First-principles data

| Compound | Symmetry | System | Theory | Remark | Result |
|---|---|---|---|---|---|
| Mg-for-Ni substitution at the Σ9 (221)[1-10] STGB of CsCl-type NiAl | - | one solute atom per 0.74 nm² | GGA-PBEsol | not checked against measurements; the cut leaves faces that lie above the crystal's plain ones | solute-induced change in the work of separation per solute atom in the Rice-Wang model, lowest-energy site on either fracture surface (negative = embrittling) -2.01 eV |
| Ni-Al compound Ni<sub>2</sub>Al<sub>3</sub> | P-3m1, no. 164 | I trapped at a vacancy of Ni, I next to 4 Ni and 5 Al, one Al atom moved from its own site to a site of Ni | r²SCAN | rough, from a coarse k-mesh | relaxation volume 20.1 Å³ |
| (2×1)-reconstructed Ge(100) surface with each dimer atom capped by one H | - | surface Ge atom (bonded to 3 Ge, and to Cl of the adsorbate; 0.1 Å below the adsorbate-free surface's top heavy atom) beside the adsorbed product of the step Ge-H* + BCl3 → Ge-Cl* + BHCl2, coverage 0.78 per nm² | r²SCAN+rVV10 | the product may have lower forms | Ge-Ge bond length (min) 2.45 Å; length of the longest germanium–germanium bond 2.51 Å; distance from surface Ge to the bonded Cl atom of the adsorbate 2.19 Å |
| amorphous ternary oxide containing indium and zinc in a mole ratio of 1 to 2 | - | In atom (bonded to 5 O; 4.00 Å from the defect) at interstitial H (charge -1; as H on metal; nearest metals Zn at 1.6 Å, Zn at 1.7 Å, In at 2.8 Å, Zn at 2.8 Å and Zn at 3.3 Å) | LAK on r²SCAN geometries | such values missed their lab check, which had only other elements; a learned potential made the glass; usually not the lowest form at this charge | C_Q(¹¹⁵In) -109 MHz |
| wurtzite GaN | P63mc | Ge on Ga's site next to Mg on Ga's site, charge 0, atom: Mg with 4 N at 2.02 to 2.07 Å, part of the defect | r²SCAN ΔSCF | such values missed their lab check, which had only other elements; the frozen core may make Mg's shifts 10 to 20% too large | Mg 2p core-level shift with respect to Mg_Ga in the -1 charge state 0.51 eV; Mg 2p BE shift due to initial-state effects, relative to the Mg-on-Ga defect at q = -1 0.50 eV; final-state screening term in ΔE<sub>B</sub>(Mg 2p) relative to Mg_Ga(q = -1) 0.01 eV |
| amorphous ternary oxide containing indium and zinc in a mole ratio of 1 to 5 | - | O atom (bonded to 2 In and 2 Zn; 3.35 Å from the defect) at an O vacancy (charge 0; the missing O was bonded to 2 In and 2 Zn; nearest metals In at 1.2 Å, Zn at 2.0 Å, In at 2.5 Å, Zn at 2.7 Å and Zn at 3.6 Å) | LAK on r²SCAN geometries | such values missed their lab check; a learned potential made the glass | ¹⁷O NMR quadrupolar coupling parameter C_Q 4.02 MHz |
| cubic La2O3 | Ia-3 | interstitial F | HSE | a lower state may be missing; this method missed its lab check | lowest value of q among the stable charge states -1 e |
| bixbyite In2O3 | Ia-3 | vacancy of In next to interstitial F, on the In site with 6 O neighbours at a mean 2.19 Å, net spin 2 μB at charge 0 and 1 μB at charge -1 | HISS | the same atoms are lower as another defect; one charge is never the lowest (negative U) | ΔQ in the one-dimensional configuration coordinate diagram (0/-1) 3.81 amu^½ Å; largest atom displacement on changing charge state, 0/-1 0.42 Å |
| zircon (ZrSiO<sub>4</sub>) | - | La<sub>Zr</sub>–La<sub>Zr</sub> center, charge +2, spin 2, about C2 symmetry, nucleus: O with 1 Si at 1.65 Å and 2 Zr at 2.20 to 2.30 Å, 2.3 Å from the atom with the most spin, mean of 2 alike | HSE | the defect's images may have set the spin's place | net p-electron spin within the atom's projector augmented-wave sphere 0.246 electrons |
| single Sr adatom on a free-standing pristine GaSe monolayer | - | where it lands | r²SCAN+rVV10 | this method missed its lab check | atom-to-midplane distance of the sheet 4.27 Å |
| gas-phase formation of Sc(CH<sub>3</sub>)<sub>3</sub> and Al(CH<sub>3</sub>)<sub>2</sub>Cl from Sc(CH<sub>3</sub>)<sub>2</sub>Cl and Al(CH<sub>3</sub>)<sub>3</sub> via ligand exchange | - | - | collision-limit rate theory on PW6B95-D3(BJ)//ωB97X-D3(BJ) | not checked against measurements; no saddle was found, and the real rate may be far lower; the pair may be trapped as a complex | log10 of an upper bound on the high-pressure-limit rate coefficient in cm³ molecule⁻¹ s⁻¹ at 100 °C -18.1; log10 of an upper bound on the high-pressure-limit rate coefficient in cm³ molecule⁻¹ s⁻¹ at 200 °C -16.1; log10 of an upper bound on the high-pressure-limit rate coefficient in cm³ molecule⁻¹ s⁻¹ at 300 °C -14.7; log10 of an upper bound on the high-pressure-limit rate coefficient in cm³ molecule⁻¹ s⁻¹ at 400 °C -13.8 |
| rutile SnO<sub>2</sub>(110), hydroxylated with 4.7 terminal OH/nm² and 4.7 bridging OH/nm² | - | reaction O-H* + SnCl2 → O-SnCl* + HCl (first ligand exchange), 1.29 nm² cell | r²SCAN+rVV10 | sensitive to the slab's thickness | Bader charge of the reacting H atom at the transition state 0.44 e; Bader charge of the reacting Sn atom at the transition state 1.36 e; Bader charge of the reacting Cl atom at the transition state -0.49 e |
| amorphous In-Ga-Zn-O (In:Ga:Zn = 3:1:1) | - | O atom (of a hydroxyl; neighbours In at 2.13 Å (which has 5 O), In at 2.16 Å (5 O); H at 0.983 Å; 0.98 Å from the defect) at interstitial H (charge -1; as a hydroxyl; nearest metals In at 2.4 Å, In at 2.7 Å, In at 2.7 Å, In at 3.0 Å and Ga at 3.2 Å) | HSE06 on r²SCAN geometries | such values missed their lab check; a learned potential made the glass; the structure isn't a minimum in HSE06; it may ionize in a larger cell; metals trap two of the electrons, and in HSE06 such forms are almost never as stable as charge +1 | ¹⁷O NMR quadrupolar coupling parameter C_Q -5.18 MHz; η (EFG) 0.64 |
| bare (111)-oriented copper surface | - | surface Cu atom (bonded to 9 Cu, and to C of the adsorbate; 0.1 Å above the adsorbate-free surface's top heavy atom; one of 6 alike) beside the adsorbed product of the step W(CO)5* → W(CO)4* + CO* (earlier: W(CO)6 dissociates at its bond to CO), coverage 1.14 per nm² | r²SCAN+rVV10 | the product may have lower forms | Cu-Cu bond length (min) 2.50 Å; length of the longest copper–copper bond 2.58 Å; distance from surface Cu to the bonded C atom of the adsorbate 2.04 Å |
| monoclinic zirconium oxide | - | v<sub>O</sub>–Sr<sub>Zr</sub> center, charge -1, spin 1/2, on the O site with 3 Zr at a mean 2.09 Å, about C1 symmetry, nucleus: O with 3 Zr at 2.07 to 2.15 Å, 2.15 Å from the atom with the most spin | r²SCAN on HSE06 geometries | in a test radical the isotropic part was over 25% off the all-electron value | ¹⁷O hyperfine coupling (A<sub>xx</sub> + A<sub>yy</sub> + A<sub>zz</sub>)/3 -7.83 MHz; ¹⁷O dipolar hyperfine coupling T (A∥ = a<sub>iso</sub> + 2T) -2.54 MHz |
| wurtzite-type GaN containing 4.17 at.% substitutional arsenic on an anion basis | - | stress-free, Ga48N46As2 cell, single domain | HSE | not checked against measurements | C<sub>11</sub> 347 GPa; C<sub>12</sub> 127 GPa; C<sub>13</sub> 92 GPa; C<sub>33</sub> 383 GPa; C<sub>44</sub> 95 GPa |
| F in place of one Ru atom 4.4 Å below the Ru(10-11) surface | - | - | rev-vdW-DF2 | this method missed its lab check on pure metals | E<sub>f</sub>(F_Ru) vs. HF(g) − 0.5 H<sub>2</sub>(g) and solid Ru 4.46 eV |
| ordered Ga<sub>0.75</sub>Al<sub>0.25</sub>P | P-43m, no. 215 | point defect Ca<sub>Ga</sub>, an ordered alloy | HSE | not checked against measurements | (0/−1) charge transition level above the VBM 0.27 eV; (0/−1) charge transition level below the CBM 2.02 eV |
| Si<sub>3</sub>Ge in the P-4m2 structure with 3.12% substitution of Ge by Bi (3.8×10²⁰ cm⁻³) | - | ordered alloy, periodic array of neutral dopants, at the undoped r2SCAN lattice, no spin-orbit coupling | HSE06 on r²SCAN geometries | this method missed its lab check | calculated band-gap change ΔE<sub>g</sub> for jellium electron doping of the pure host to the same carrier concentration -0.017 eV |
| parallel-stacked bilayer GaSe halfway between the AbbA BccB and AbbA CaaC stackings | - | at +4% biaxial strain, sites lettered from the bottom, anions in capitals | optB86b-vdW | not checked against measurements; sensitive to the choice of valence shells | E<sub>rel</sub> (reference: AbbA BccB stacking) 18.96 meV per unit cell; interlayer spacing d (between the facing atomic planes) 3.259 Å |
| gas-phase formation of Rh(CH<sub>3</sub>)<sub>3</sub> and Al(CH<sub>3</sub>)<sub>2</sub>Cl from Rh(CH<sub>3</sub>)<sub>2</sub>Cl and Al(CH<sub>3</sub>)<sub>3</sub> via ligand exchange | - | - | r²SCAN-D4//ωB97X-D3(BJ) | not checked against measurements | molar reaction enthalpy Δ<sub>r</sub>H at T = 298 K -95.6 kJ mol⁻¹ |
| clean GaAs(110) | - | surface As atom (bonded to 3 Ga, and to B of the adsorbate; 0.2 Å below the adsorbate-free surface's top heavy atom) beside intact adsorbed BF3, coverage 0.74 per nm² | PBEsol ΔSCF on r²SCAN+rVV10 geometries | its lab check passed, but had no case like this | As 3d5/2 core-level shift with respect to the substrate line 0.12 eV |
| AlN(0001) with 3/4 ML of F (1 ML = one per top-layer Al atom) | - | surface Al atom (bonded to 3 N; 2.1 Å below the adsorbate-free surface's top heavy atom) beside reacted GaMe3 (split into C2H6Ga (on Al and F) and CH3 (on Al)), coverage 1.00 per nm² | r²SCAN ΔSCF on r²SCAN+rVV10 geometries | its lab check passed, but had no case like this; the slab has an unscreened polarization field; the slab's own field lowers the top's lines by roughly 0.55 eV against the substrate's; its calibration, in a metal, may not carry over; other products may be lower | Al 2p3/2 BE (vs. E<sub>vac</sub> of the adsorbate-free surface, one-point calibration to experiment) 80.68 eV |
| reaction Ir(CH2CHCHCH2)(Cp)* → Ir(CH2CHCHCH2)* + (Cp)* on Ir(211) precovered with 7.7 CO per nm² | - | 1.82 nm² cell | r²SCAN+rVV10//rev-vdW-DF2 | the same calculation in rev-vdW-DF2 missed its lab check on clean surfaces' barriers; the barrier may be too high, as the path starts above the reactants' lowest state; the clean surface was searched harder than the layer; DFT didn't follow the whole path; the clean surface's value is doubtful; it binds differently on the clean surface | E<sub>TS</sub>(covered) − E<sub>TS</sub>(clean), both relative to the gas phase 3.67 eV |